1. hexagonal MoSe<sub>2</sub> (2H, P63/mmc) with 6.25% Sb occupancy of the Se site (2.0×10²¹ Sb atoms/cm³), bulk layered crystal, periodic array of neutral dopants, at the undoped r2SCAN+rVV10 lattice, no spin-orbit coupling: HSE06 on r²SCAN+rVV10 geometries (remark: not checked against measurements) p/N<sub>A</sub> 1, computed undoped host band gap 1.388 eV
2. diffusion of the pair of substitutional Mo and a vacancy on Ni sites along the Σ3 (112)[1-10] symmetric tilt grain boundary in CsCl-type NiAl: RPBE (remark: not checked against measurements) segregation energy relative to the same defect in bulk NiAl (negative = favourable) -0.31 eV
3. one Y atom adsorbed on bare NiSi(010) (Pnma, b < a and b < c): RPBE (remark: the same calculation in r2SCAN+rVV10 missed its lab check on barriers; the adatom is metastable, as it's lower once it enters or rearranges the surface; it may sink or react before it hops; probably depends on the cell's size; the thin slab distorts; the surface is metastable, as it has a lower form) activation energy for surface diffusion by hopping, second-lowest-barrier direction 1.492 eV
4. In-Ga-Zn oxide (amorphous, 1:2:1 metal atomic ratio), Zn atom (bonded to 4 O; 3.19 Å from the defect) at interstitial H (charge -1; as H on metal; nearest metals Ga at 1.6 Å, Ga at 2.7 Å, Ga at 2.9 Å, Zn at 3.2 Å and Zn at 3.4 Å): r2SCAN meta-GGA (remark: not checked against measurements; a learned potential made the glass; usually not the lowest form at this charge; without the cell's charged background, about 0.2 eV higher per unit of positive charge; with the core hole its sign may differ) Zn 1s binding energy shift in the initial-state approximation, relative to the Zn mean in the pristine film -0.05 eV, initial-state ΔBE(Zn 1s) vs. the same atom without the defect 0.03 eV
5. amorphous In-Zn oxide (In:Zn = 1:2), mean spectrum of 56 random O atoms, defect-free, 1 eV broadening, energy scale calibrated to ZnO's measured peak: LAK with a full core hole on r²SCAN geometries (remark: such values missed their lab check; a learned potential made the glass) photon energy at which the O K-edge absorption cross section first reaches 0.25 Mb 531.64 eV, centre of gravity of the oxygen K-edge X-ray absorption spectrum over 528–548 eV 538.37 eV, O K-edge XAS peak position (only peak) 533.9 eV
6. (101)-oriented alpha-cristobalite SiO<sub>2</sub> with 4.9 Q3 Si-OH surface sites per nm², loss peak (mostly the O-H stretch of hydrogen-bonded OH bonded to Si) in the infrared difference spectrum (after less before, reacting groups only, field normal to the surface, 20 cm-1 line width) of the step Zn-O-H* + HfCl4 → Zn-O-HfCl3* + HCl (earlier: ZnMe2 binds at O-H and loses Me as CH4, then H2O replaces the grafted group's Me with OH, releasing CH4), 1.6 nm² cell: r²SCAN+rVV10 (remark: such values missed their lab check in r2SCAN+rVV10; the product may have lower forms) harmonic vibrational frequency 2988 cm⁻¹
7. In-Ga-Zn oxide (amorphous, 2:1:1 metal atomic ratio), O atom (bonded to 1 In and 3 Ga; 3.03 Å from the defect) at an O vacancy with one H 2.1 Å away (charge -1; as H on metal; the missing O was bonded to 2 Ga and 1 Zn; the metals nearest to the vacant site are Ga at 1.6 Å, Zn at 1.9 Å, Ga at 1.9 Å, Ga at 2.7 Å and Zn at 3.4 Å): r2SCAN meta-GGA (remark: not checked against measurements; a learned potential made the glass; it may ionize in a larger cell; metals trap two of the electrons, and in HSE06 such forms are almost never as stable as charge +1; without the cell's charged background, about 0.2 eV higher per unit of positive charge; with the core hole its sign may differ) O 1s binding energy shift in the initial-state approximation, relative to the O mean in the pristine film -0.08 eV, initial-state ΔBE(O 1s) vs. the same atom without the defect -0.11 eV
8. TaN [P-62m], dissolved Ag, rich limits set by the pure elements or spontaneous vacancies, ignoring other compounds: optB86b-vdW on r²SCAN geometries (remark: not checked against measurements; may not be converged with the cell's size; this route is in doubt) equilibrium activation energy for diffusion by the interstitial mechanism, relative to its most stable site (Ta-rich limit) 8.20 eV, equilibrium activation energy for diffusion by the interstitial mechanism, relative to its most stable site (N-rich limit) 10.88 eV
9. beta-Ga2O3 [C2/m], vanadium (V, which isn't a vacancy) on Ga's site, charge +1, spin 1/2, on the Ga site with 6 O at a mean 2.00 Å, about Cs symmetry, nucleus: Ga with 4 O at 1.82 to 1.89 Å, 3.34 Å from the atom with the most spin, mean of 2 alike: PBEsol on HSE06 geometries spin density integrated over the atom's Voronoi cell 0.000 electrons
10. In<sub>3</sub>AlAs<sub>4</sub> [P-43m, No. 215], interstitial Au, an ordered alloy, with the pure elements as reservoirs: r²SCAN+rVV10 with HSE06 band edges (remark: a lower state may be missing; not checked against measurements) defect formation enthalpy with the Fermi energy at midgap 1.53 eV, equilibrium charge state for a mid-gap Fermi level 1 e
11. HCOOH on bare wurtzite-structured ZnO(10-10), coverage 0.75 per nm², reacted: split into CHO2 (on Zn) and H (on O), 1 O-H bond opened: RPBE-D3//r²SCAN+rVV10 (remark: other products may be lower) energy of reactive adsorption from the gas phase, negative for exothermic adsorption -2.10 eV
12. In-doped Σ13 (431)[-111] symmetric tilt grain boundary in bcc Mo, one solute atom per 1.01 nm²: GGA-PBEsol (remark: only its sign in r2SCAN was checked against measurements) Rice-Wang change in work of separation per solute atom, solute at its most stable site on either fracture surface (negative if embrittling) -1.67 eV